* Y3Pd2Al7 (space group R-3m, rhombohedral): HSE06 calculated band gap Eg 0.0 eV
* Sc2SnSb (space group Cmcm, orthorhombic): r2SCAN-L calculated band gap Eg 0.0 eV
* C6H12N2O8 (space group P-1), at 4 GPa: HSE06+D3 calculated band gap Eg 5.7 eV
* Sr3Pd3Ga2Sn (space group Ima2, orthorhombic): HSE06 calculated band gap Eg 0.0 eV